DFT results

* GeS in R3m, +1.5% biaxial strain in the (0001) plane, other dimensions held: DFT-PBE ΔE vs. the undeformed cell 3.718 meV/atom, half-trace of the in-plane stress tensor (compression negative) 1.817 GPa
* RhPtAl<sub>2</sub> in P4/mmm: DFT-PBEsol crystal density 10.64 g/cm³, mean nearest-neighbour (NN) spacing 2.606 angstrom, length of lattice vector a 3.091 angstrom, lattice constant c 5.750 angstrom, mean bond length between the Rh site and its 8 nearest neighbours 2.596 angstrom
* Mn<sub>3</sub>Ni<sub>2</sub>AgP<sub>3</sub> in Amm2, +1.6% biaxial strain parallel to (001), zero out-of-plane strain: RPBE net magnetic moment μ 0.81 Bohr magnetons per atom
* Cd<sub>3</sub>GaN in Pm-3m: DFT-PBEsol mean atomic volume 18.8 Å3/atom
* MgSiO<sub>3</sub> in Pbcn, (010) in-plane biaxial strain of -4.5%: MACE-MPA-0 (machine-learned potential) ΔE vs. the undeformed cell 33.29 meV/atom, half-trace of the in-plane stress tensor (compression negative) -11.05 GPa
* In3GaS6 in R3: revTPSS electron effective mass m* 0.08 mₑ
* Fe<sub>3</sub>SSe<sub>2</sub> in P-3m1: WC average DOS within approximately ±0.4 eV of the Fermi level 1.125 states/eV per atom, spin polarisation near the Fermi level -45.46 %, highest spin magnetic moment among all atomic sites 2.802 μB
* ZrVN<sub>2</sub> in P4/mmm: SevenNet-0 (machine-learned potential) formation energy per atom -1.24 eV per atom